Simulation summary

rev-vdW-DF2//r2SCAN+rVV10 predicts that the reaction HfCp(OMe)3 → Hf(C5H5)(OMe)2* + OMe* (HfCp(OMe)3 = (cyclopentadienyl)trimethoxohafnium) on Mo (110), bare (cell footprint 1.12 nm²) (remark: not checked against measurements) has a reaction energy from the separated reactants to the adsorbed products, with the surface annealed of -3.09 eV.
optB88-vdW//rev-vdW-DF2 predicts that the reaction Ru(Me-amd)* + O* → Ru* + CH3NC(CH3)(O)NCH3* on Ru(10-15) (Me-amd: N,N'-dimethylacetamidinate) (remark: this method puts whole depositions too far uphill) has an energy change of the surface reaction, each species adsorbed on its own of 1.27 eV.
rev-vdW-DF2//r2SCAN+rVV10 predicts that the reaction [C4H10O3P]* + Ru(dmbd)(CO)3 → [C4H10O3P]Ru(dmbd)(CO)2* + CO (Ru(dmbd)(CO)3 = tricarbonyl(2,3-dimethylbutadiene)ruthenium) at a full inhibitor layer of butylphosphonic acid (bound by BuPO3H2 + OH* → PC4H10O3* + H2O; 3.4 per nm²) on a-SiO2 with an OH site density of 4.1 sites/nm² (cell footprint 1.45 nm²) (remark: not checked against measurements; one patch of a glass that a learned potential made; the slab has a lower form) has a reaction energy from the separated reactants to the adsorbed products of 0.81 eV and an E(separated products) − E(separated reactants) of 0.96 eV.